| crystal | symmetry | method | magnetic moment [μB per atom] |
|---|---|---|---|
| orthorhombic Mg2Cu intermetallic | Fddd | r²SCAN | 0.00 |